Calculated properties

r2SCAN predicts that the (011) surface of CrB4 (Immm) (ending in B over Cr) has an electron work function of 4.73 eV.
r2SCAN predicts that the (10-11) surface of Ba3Mn2IrO9 (R-3m) (ending in half a plane of BaO over Ba) has an electron work function of 3.07 eV.
r2SCAN predicts that Nb₄GaC₃(0001) (P6₃/mmc) (terminated by Nb over C) has an electron work function of 4.49 eV.
r2SCAN gives Nb₅MoSn₂(100) (P4̄m2) (terminated by half a plane of Nb over NbMoSn) an electron work function of 3.93 eV.
r2SCAN gives Ca₂Pd₂Al(001) (C2/c) (terminated by Al over Ca) an electron work function of 3.52 eV.
r2SCAN+rVV10 predicts that the (20-1) surface of Sn4Se3S2 (C2/m) (ending in half a plane of Sn over Se) has an electron work function of 4.99 eV.
r2SCAN gives the (10-12) surface of Ca2PdAuAs2 (P-6m2) (ending in PdAs over Ca) an electron work function of 4.22 eV.
r2SCAN gives Y₃RhSi₃(001) (C2/m) (terminated by Si over Y) an electron work function of 3.10 eV.